HSE06@PBE run on Ga3In2AlAs6(10-10) surface [P31m, No. 157], slab thickness = 6.1 Å finished: conduction band minimum below the vacuum level = 4.16 eV
r²SCAN run on zinc-blende InP(1 1 0) surface, slab thickness = 8.3 Å finished: conduction band minimum below the vacuum level = 3.85 eV [measured: electron affinity 4.38 eV (single crystal, (110) face, photoelectric threshold minus gap)]
PBE run on AlSb [F-43m], (110) surface, 8.8 Å film finished: conduction band minimum below the vacuum level = 4.03 eV [measured: electron affinity 3.65 eV (single crystal, (110) face, photoelectric threshold minus gap)]
r²SCAN+rVV10 run on BiSbTe3 [R3m], sheet, 3 layers (remark: doubtful) finished: conduction band minimum below the vacuum level = 4.49 eV
PBE+D3(BJ) run on SbGaSe2Te [Cm, No. 8], sheet, layer number N = 1 (remark: doubtful) finished: conduction band minimum below the vacuum level = 4.29 eV
LDA run on GeSiCSn(11-20) surface [P3m1, No. 156], slab thickness = 3.7 Å finished: conduction band minimum below the vacuum level = 4.26 eV
PBE run on WMoS3Se [Cm], sheet, 2 layers (remark: doubtful) finished: conduction band minimum below the vacuum level = 4.60 eV
HSE06@PBE run on SnHfO4(1 0 0) surface [Cmmm, No. 65], slab thickness = 10.1 Å finished: conduction band minimum below the vacuum level = 5.64 eV
PBE+D3(BJ) run on β-GaSe [P6_3/mmc, No. 194], sheet, thickness of 2 layers finished: conduction band minimum below the vacuum level = 3.93 eV [measured: GaSe (phase not stated): electron affinity 3.35 eV]
r²SCAN run on PtZrGe(1 1 0) surface [F-43m, No. 216], slab thickness = 4.3 Å finished: conduction band minimum below the vacuum level = 3.82 eV
HSE06 run on CaSrPCl(1 1 0) surface [P4/mmm, No. 123], slab thickness = 9.1 Å finished: conduction band minimum below the vacuum level = 2.15 eV
LDA run on AlInS3(10-10) surface [R-3, No. 148], slab thickness = 7.3 Å finished: conduction band minimum below the vacuum level = 5.25 eV
PBE run on monoclinic ZrO2 [P21/c], (001) surface, 10.4 Å film finished: conduction band minimum below the vacuum level = 3.35 eV [measured: ZrO2 (phase not stated): electron affinity 2.4 eV]
PBEsol run on matlockite-type PbFBr(1 0 0) surface, slab thickness = 6.2 Å finished: conduction band minimum below the vacuum level = 3.36 eV
vdW-DF-cx run on ZrHf2S6 [C2/m, No. 12], sheet, layer number N = 1 finished: conduction band minimum below the vacuum level = 5.31 eV
LAK run on GeBi2Se4 [R3m, No. 160], sheet, layer number N = 1 (remark: doubtful) finished: conduction band minimum below the vacuum level = 5.46 eV